The (2-21) surface of Ca4HfN4 in P-1 (ending in Ca4HfN4 over Ca4HfN4, from the bulk band edges) was studied in r2SCAN, where its valence band maximum below the vacuum level equals 2.8 eV. N on Se's site in La3CuSnSe7 in P63 (site 2b at 1/3 2/3 0.19, in the growth that favours it most) was studied in r2SCAN+rVV10 with HSE06 band edges (remark: further charges may be stable), where its defect formation energy at the valence band maximum (q = 0) equals 2.97 eV and its defect formation energy at the valence band maximum (q = -1) equals 3.55 eV. Cu on the Zn site (CuZn) in 6H-zinc sulfide (Wyckoff site 2b, x = 1/3, y = 2/3, z = 0.83) was studied in r2SCAN with HSE06 band edges (remark: further charges may be stable), where its unpaired electron number in the q = 0 state equals 1 and its unpaired electron number in the q = -1 state equals 0.00. Within r2SCAN, the (001) surface plane of tetragonal yttrium niobate (top layer 2 O, then YNb, from the bulk band edges) is found to have a valence band maximum below the vacuum level of 7.7 eV.